amorphous InGaZnO4 of low density (4.75 g/cm³), O atom (bonded to 1 In, 1 Ga and 1 Zn; 2.98 Å from the defect) at an O vacancy holding two H (charge +2; as one H on metal and a hydroxyl; the missing O was bonded to 2 In, 1 Ga and 1 Zn; nearest metals Zn at 2.0 Å, Ga at 2.1 Å, In at 2.6 Å, In at 2.7 Å and Ga at 3.3 Å) | HSE06 on r2SCAN geometries (remark: such values missed their lab check; a learned potential made the glass; the sign means little, as η is near 1) | ¹⁷O NMR quadrupolar coupling parameter C_Q 5.06 MHz